First-principles data

Calculations on ScW4B [Pmmn] with r²SCAN yield an enthalpy of formation of -0.16 eV atom⁻¹.
With HSE06+D3, we obtain for Ga3CrTe6 [P-31m] an enthalpy of formation of -0.42 eV atom⁻¹.
With r²SCAN, we obtain for MoZrO4 [P-421m] an enthalpy of formation of -2.87 eV atom⁻¹.
With PBEsol, we obtain for SnFe4La2Ge3 [Amm2] an enthalpy of formation of -0.41 eV atom⁻¹.
Calculations on CrMnBaO6 [P21/m] with r2SCAN+U yield an enthalpy of formation of -2.21 eV atom⁻¹.
Calculations on Ni2BaSiO6 [P-1] with r2SCAN+U yield an enthalpy of formation of -2.09 eV atom⁻¹.
Calculations on MoTaC [P4/nmm] (without spin polarization) with r²SCAN yield an enthalpy of formation of -0.47 eV atom⁻¹.
With r2SCAN+rVV10, we obtain for HfGaF7 [Fddd] an enthalpy of formation of -3.58 eV atom⁻¹.